Ge4TeF6 (R3) by DFT-LDA => theoretical bandgap 1.36 eV
Li2CdIn (F-43m) by GGA-PBEsol => atomic volume 18.4 Å³/atom
Ag2ZnSnSTe3 (Cm) by PET-MAD-S 1.6+D3(BJ) (machine-learned potential) => atomic volume 29.0 Å³/atom
NaAl2TaO6 (R-3) by SCAN => theoretical bandgap 4.96 eV
Sc2BiSe (R3m) by rSCAN => DOS near E_F (about ±0.2 eV) 0.609 states/eV per atom, ⟨v_F⟩ 3.204 10⁵ m/s
C6H4F4Br2P2 (P-1), at p = 1.5 GPa by HSE06+D3 => theoretical minimum vertical band gap 3.820 eV
C3H5AuClN (P21/m), at p = 2 GPa by HSE06+D3 => theoretical minimum vertical band gap 4.634 eV
Hf2ZnAl (Pmmm) by MACE-MPA-0 (machine-learned potential) => atomic volume 18.3 Å³/atom